Computed values

compound	space group	method	remark	result
LaSc2AlN4	Pmmm	TASK	doubtful: the gap is so narrow that the bands may be inverted	harmonic mean of the directional hole effective masses 0.605 m0
Zn2ZrO4	#12	SCAN+rVV10	-	harmonic mean of the directional hole effective masses 1.211 m0
RbKSe	#62	PBEsol	-	harmonic mean of the directional hole effective masses 1.424 m0; arithmetic mean of the Voigt and Reuss shear moduli 8.94 GPa; Young's modulus (Voigt–Reuss–Hill average) 22.94 GPa; maximum phonon frequency at Γ (simulation cell) 146.5 cm⁻¹; VRH Poisson's ratio 0.283; isotropic aggregate VP 3.033 km s⁻¹
CaAsS3	#148	SG4	-	harmonic mean of the directional hole effective masses 1.804 m0
K2SnBrI3	#71	LDA	-	harmonic mean of the directional hole effective masses 0.086 m0
LaCl2I	#166	vdW-DF-cx	-	harmonic mean of the directional hole effective masses 1.284 m0; arithmetic mean of the Voigt and Reuss shear moduli 9.56 GPa; Young's modulus (Voigt–Reuss–Hill average) 25.53 GPa; elastic stiffness coefficient c11 65.58 GPa; elastic stiffness coefficient c12 49.45 GPa